HSE gives V_O with added N near the a-Al2O3/a-InGaZnO4 interface (distance from interface 2 into the amorphous InGaZnO4: 1.6 Å) (remark: one site in one model; includes a wider rearrangement of the stack; a lower structure may be missing; an unsure charge correction; not checked against measurements) a passivation reaction energy (negative if exothermic) exchanging atoms with N2 molecules (Fermi level at mid-gap of amorphous InGaZnO4) of -0.18 eV and a passivation reaction energy (negative if exothermic) from NH3, releasing 3/2 H2 (Fermi level at mid-gap of amorphous InGaZnO4) of 0.93 eV. r²SCAN gives a Zn atom (bonded to 4 O; 3.97 Å from the defect) at interstitial H (charge -1; as H on metal; nearest metals Ga at 1.6 Å, Zn at 1.8 Å, Zn at 3.0 Å, Ga at 3.4 Å and Ga at 3.4 Å) in amorphous Ga-Zn-O with Ga:Zn = 2:1 (remark: not checked against measurements; a learned potential made the glass; usually not the lowest form at this charge; without the cell's charged background, about 0.2 eV higher per unit of positive charge; with the core hole its sign may differ) an initial-state Zn 1s binding-energy shift (relative to its element's mean in the defect-free film) of -0.19 eV and an initial-state Zn 1s binding-energy shift (relative to the same atom without the defect) of -0.03 eV. rev-vdW-DF2 with spin-orbit coupling predicts that a vertical heterostructure of one PtS2 monolayer on one polar α-In2Se3-type Ga2Te3 monolayer (change from polarization away from PtS2 to polarization toward it, 2×2 on √3×√3R30°, polar layer strained) (remark: not checked against measurements; rough, as the gap is nearly or fully closed) has a change in the mean electrostatic potential at PtS2's atoms relative to the polar layer's of 0.530 V. r²SCAN gives a Ga atom (bonded to 4 O; 3.85 Å from the defect) at interstitial H (charge -1; as a hydroxyl; nearest metals Ga at 2.3 Å, Ga at 2.6 Å, Zn at 2.6 Å, Ga at 2.7 Å and In at 2.9 Å) in non-crystalline In–Ga–Zn oxide with [In]:[Ga]:[Zn] = 3:2:1 (remark: such values missed their lab check; a learned potential made the glass; it may ionize in a larger cell; metals trap two of the electrons, and in HSE06 such forms are almost never as stable as charge +1) a quadrupole coupling C_Q of ⁷¹Ga of 11.8 MHz and a field-gradient asymmetry η of 0.67.